Calculated properties

When the reaction Mo(NtBu)2(NMe2)2 → Mo(NtBu)2(NMe2)* + NMe2* (Mo(NtBu)2(NMe2)2 = bis(tert-butylimido)bis(dimethylamido)molybdenum) on clean ruthenium (0001) surface (A = 1.57 nm², P = 10 Pa) is calculated with transition-state theory on optB88-vdW//r2SCAN+rVV10 (remark: r2SCAN+rVV10 missed its lab check on sticking probabilities; a higher saddle may lie on the way; the saddle covers only part of the step; the saddle may be that of another motion), the log10 of the net rate per site in s⁻¹, ignoring competing reactions (150 °C) is 4.2, the log10 of the net rate per site in s⁻¹, ignoring competing reactions (250 °C) is 4.1, the log10 of the net rate per site in s⁻¹, ignoring competing reactions (350 °C) is 4.1 and the log10 of the net rate per site in s⁻¹, ignoring competing reactions (450 °C) is 4.0.
When the reaction [C4H12NSi]* + Mo(cht)(CO)3 → [C4H12NSi]Mo(cht)(CO)2* + CO (Mo(cht)(CO)3 = tricarbonyl(cycloheptatriene)molybdenum) at a full inhibitor layer of bis(dimethylamino)dimethylsilane (bound by SiMe2(NMe2)2 + H* → SiC4H12N* + C2H7N; 2.1 per nm²), less one molecule per cell, on a-SiO2 with a surface OH coverage of 4.1 per nm² (A = 1.45 nm², P = 10 Pa) is calculated with transition-state theory on r2SCAN+rVV10 (remark: not checked against measurements; a lower path may exist; from a constrained structure, not a true saddle; one patch of a glass that a learned potential made; the constraint may raise the top; the reference layer relaxed to a lower form; the slab has a lower form; with estimated vibrations), the log10 of the net rate per site in s⁻¹, ignoring competing reactions (150 °C) is -15.5, the log10 of the net rate per site in s⁻¹, ignoring competing reactions (250 °C) is -12.8 and the log10 of the net rate per site in s⁻¹, ignoring competing reactions (350 °C) is -11.0.
When the reaction OH* + AcOH → OAc* + H2O (AcOH = acetic acid) on a-HfO2 with a surface OH coverage of 6.7 per nm² (A = 1.19 nm², P = 10 Pa) is calculated with transition-state theory on ωB97M-V//r2SCAN+rVV10 (remark: r2SCAN+rVV10 missed its lab check on sticking probabilities; one patch of a glass that a learned potential made; with estimated vibrations), the log10 of the net rate per site in s⁻¹, ignoring competing reactions (150 °C) is 4.5, the log10 of the net rate per site in s⁻¹, ignoring competing reactions (250 °C) is 4.5, the log10 of the net rate per site in s⁻¹, ignoring competing reactions (350 °C) is 4.4 and the log10 of the net rate per site in s⁻¹, ignoring competing reactions (450 °C) is 4.4.
When the reaction [C2H3O2]* + MoCl5 → Cl* + [C2H3O2]MoCl4 at a full inhibitor layer of acetic acid (bound by AcOH + NH2* → C2H3O2* + NH3; 4.3 per nm²), less one molecule per cell, on amorphous Si3N4 with 4.3 NH2 and 4.3 NH per nm² (1.16 nm² cell, gas at 10 Pa) is calculated with transition-state theory on HSE06-D3(BJ)//r2SCAN+rVV10 (remark: not checked against measurements; its edge-sharing tetrahedra may be unusually reactive; its electronic state is in doubt; one patch of a glass that a learned potential made; the slab has a lower form; with estimated vibrations), the log10 of the net rate per site in s⁻¹, ignoring competing reactions (250 °C) is -12.2, the log10 of the net rate per site in s⁻¹, ignoring competing reactions (400 °C) is -10.0 and the log10 of the net rate per site in s⁻¹, ignoring competing reactions (550 °C) is -8.5.
We ran transition-state theory on optB88-vdW//r2SCAN+rVV10 on the reaction Zr(NMe2)4 → C8H23N4Zr* + H* (by C-H scission; Zr(NMe2)4 = tetrakis(dimethylamido)zirconium) at a full inhibitor layer of aniline (bound by aniline → C6H6N* + ½ H2; 2.0 per nm²) on clean tungsten (110) surface (A = 1.48 nm², P = 10 Pa) (remark: not checked against measurements; assumes that the H is carried off; its electronic state is in doubt; with estimated vibrations) and found that its log10 of the net rate per site in s⁻¹, ignoring competing reactions (150 °C) is 0.1, its log10 of the net rate per site in s⁻¹, ignoring competing reactions (250 °C) is -1.3 and its log10 of the net rate per site in s⁻¹, ignoring competing reactions (350 °C) is -2.2.
We ran transition-state theory on rev-vdW-DF2//r2SCAN+rVV10 on the reaction O-H* + Ru(tmm)(CO)3 → O-Ru(CO)3(tmm·H)* (Ru(tmm)(CO)3 = tricarbonyl(trimethylenemethane)ruthenium) at a full inhibitor layer of (dimethylamino)trimethylsilane (bound by SiMe3(NMe2) + H* → SiC3H9* + C2H7N; 2.7 per nm²), less one molecule per cell, on a-Al2O3 with a surface OH coverage of 7.2 per nm² (A = 1.11 nm², P = 10 Pa) (remark: not checked against measurements; one patch of a glass that a learned potential made; the product can fall back, so it assumes a further step that takes 1 s; the slab has a lower form; with estimated vibrations) and found that its log10 of the net rate per site in s⁻¹, ignoring competing reactions (150 °C) is -11.8, its log10 of the net rate per site in s⁻¹, ignoring competing reactions (250 °C) is -12.2 and its log10 of the net rate per site in s⁻¹, ignoring competing reactions (350 °C) is -12.5.
When the reaction [C6H18NSi2]* + Ru(EtCp)2 → EtCp* + [C6H18NSi2]Ru(EtCp)* (Ru(EtCp)2 = bis(ethylcyclopentadienyl)ruthenium) at a full inhibitor layer of hexamethyldisilazane (bound by SiMe3(NHSiMe3) → Si2C6H18N* + ½ H2; 1.7 per nm²), less one molecule per cell, on TiN(100) (clean surface) (A = 1.78 nm², P = 10 Pa) is calculated with transition-state theory on r2SCAN+rVV10 (remark: not checked against measurements; from a constrained structure, not a true saddle; its electronic state is in doubt; the final products' energy is unknown; with estimated vibrations), the log10 of the net rate per site in s⁻¹, ignoring competing reactions (150 °C) is -29.3, the log10 of the net rate per site in s⁻¹, ignoring competing reactions (250 °C) is -23.4 and the log10 of the net rate per site in s⁻¹, ignoring competing reactions (350 °C) is -19.8.